Simulation summary

- ordered Cd0.5Zn0.5Te(11-20) (space group #156), 6.8 Å film: PET-OMAD-S (machine-learned potential) surface energy 0.2 J/m2
- fcc copper(311), 10.7 Å film: DFT-r2SCAN density of states within about 0.2 eV of the Fermi level 0.279 states/eV per atom
- Ge2NbSi2W, film, in (100) orientation,, about 12 Å thick (on the ordered crystal's own axes), with Pt for the outermost Ge: DFT-r2SCAN theoretical band gap 0.0 eV
- Fe2HfO6Zn (space group #146), neutral Zn-site vacancy, 40-atom cell: PBEsol+U net spin moment of the cell 2 μB, largest spin moment on one atom 4.127 μB
- Al5Ni(001) (space group #10), 6.5 Å film: r2SCAN+rVV10 work function 4.2 eV
- CNZr3(0001) (space group #148), 5.3 Å film: DFT-PBEsol surface energy 3.0 J/m2
- AgCu2Ni(100) (space group #119), 7.4 Å film: DFT-PBEsol work function 4.7 eV
- CNNbTa (space group #8): DFT-PBE density of states within about 0.2 eV of the Fermi level 0.526 states/eV per atom, mean Fermi velocity 3.341 10⁵ m/s